First-principles data

Compound  Symmetry  Method  Result
Mo2O11P2  No. 62  r²SCAN  density 3.36 g/cm³; energy above competing phases 17 meV/atom; cohesive energy 5.46 eV/atom
Co4Cr  No. 87  r²SCAN  net magnetic moment 0.88 μB per atom